Calculated properties

Formula; Symmetry; Case; Functional; Result
RbLaF4; R-3m; -; r²SCAN+U; calculated Eg (direct) 7.14 eV
BaMg3Al2Ge2O10F2; C2; -; HSE06 hybrid DFT; net spin moment 0.00 Bohr magnetons per atom
La2WO6; C2/c; -; r2SCAN meta-GGA; "calculated density 7.00 g cm⁻³; formation energy with respect to competing phases -42 meV per atom; cohesion energy 6.93 eV/atom"
(0001) CaHf4Mo4Sn3B12 surface; P-3m1; -; the study of adsorption in HSE06+D4 (starting from r²SCAN's structures); "HSE06+D4 adsorption energy of hydrogen 0.51 eV; HSE06-D4 adsorption energy of CO -0.57 eV; E_ads(H) − E_ads(CO) (HSE06+D4) 1.08 eV"
(112) ZrAl2Ge surface; Pmma; -; r2SCAN meta-GGA; WF 4.08 eV
InRh12Sb10Se13; P3; (10-11) surface; RPBE; DFT-RPBE adsorption energy E_ads of H -0.23 eV
PbY2ThTe6; C2/m; -; r²SCAN+rVV10; "calculated density 6.31 g cm⁻³; formation energy with respect to competing phases 53 meV per atom; cohesion energy 4.63 eV/atom"
Cs8(SH)4(SeH)3F; Pm; -; r²SCAN+rVV10; calculated Eg 3.54 eV
Sc2WAl3; R-3m; (02-21) surface; r2SCAN meta-GGA; surface energy per unit area 1.85 J/m²
Be4Si3BC3N; P63mc; (10-10) surface; r2SCAN meta-GGA; WF 3.83 eV
Ag6Re2O8TeSe; P2_1; -; r2SCAN meta-GGA; atomic volume 19.7 Å³/atom
HgWS2; P-6m2; -; HSE06 hybrid DFT; calculated Eg 0.07 eV
KLiO; P4/nmm; -; r²SCAN+rVV10; "modulus of rigidity (G) 31 GPa; Young's modulus 78 GPa"
CaTa2Ru3; P4/mmm; -; r2SCAN meta-GGA; "modulus of rigidity (G) 87 GPa; Young's modulus 218 GPa"
(010) Ca2As2O7 surface; P2_1; -; r2SCAN meta-GGA; surface energy per unit area 0.67 J/m²
LaPd3Si; P4mm; -; r2SCAN meta-GGA; "calculated density 8.58 g cm⁻³; cohesion energy 5.09 eV/atom; DOS(EF) 0.548 per eV per atom"
AsS3; P1; -; r²SCAN+rVV10; formation energy from the elements -0.05 eV/atom
SrTh2GeBiSb; P3m1; -; r²SCAN+rVV10; net spin moment 0.00 Bohr magnetons per atom
LiMnPd14S16; C2; -; r2SCAN meta-GGA; formation energy from the elements -0.51 eV/atom
Sr2MgPt2; Immm; -; r2SCAN meta-GGA; atomic volume 24.7 Å³/atom
ErGaO3; P63cm; -; derived from the study of a defect (r²SCAN, against HSE06's band edges), and from the study of self-trapping (r²SCAN, with the carrier's self-interaction removed); energy change on substituting a proton for a hole -0.96 eV
(110) Ba2SrIn2O6 surface; C2/m; -; r2SCAN meta-GGA; valence band maximum below the vacuum level 4.60 eV
NaMn7Ir6As; P4/nmm; -; r2SCAN meta-GGA; formation energy from the elements -0.49 eV/atom
ThMn2B2C; I4/mmm; -; r2SCAN meta-GGA; net spin moment 0.00 Bohr magnetons per atom